Simulation summary

Crystal, Symmetry, Functional, Result
monoclinic InSbTe2, #12, PET-MAD-S 1.6 (machine-learned potential), VRH shear modulus G 8.35 GPa; Young's modulus (Voigt–Reuss–Hill average) 22.41 GPa; VRH Poisson's ratio 0.342; longitudinal wave velocity of the polycrystalline aggregate 2.525 km/s; polycrystalline shear wave velocity 1.237 km/s; elastic-constant Debye temperature TD 123.7 K
SrY2S4, P2/m, DFT (PBEsol), VRH shear modulus G 32.43 GPa; Young's modulus (Voigt–Reuss–Hill average) 80.30 GPa; VRH Poisson's ratio 0.238; longitudinal wave velocity of the polycrystalline aggregate 5.144 km/s; polycrystalline shear wave velocity 3.016 km/s